Simulation summary

Compound, Symmetry, Case, Theory, Atomic volume [Å^3/atom]
Co₃Si, "P6₃/mmc, No. 194", +2.4% [0001] uniaxial strain, rVV10, 10.7